DFT results

Crystal & Symmetry & System & expt. & Functional & Theoretical band gap [eV] \\
\hline
Fe1 Ni4 Pd2 Pt1 & P4mm & - & - & r2SCAN meta-GGA & 0.00 \\
Al2 P1 Sb1 & P4/mmm & - & - & r2SCAN meta-GGA & 0.00 \\
HfTa2C3 & I4/mmm & +1.6% uniaxial strain along [100], other dimensions held & - & DFT (PBEsol) & 0.00 \\
cubic SrTiO3 & Pm-3m & +2.4% uniaxial strain along [110], other dimensions held & unstrained SrTiO3 (cubic perovskite, Pm-3m): band gap 3.2 eV & HSE06 hybrid DFT & 3.20 \\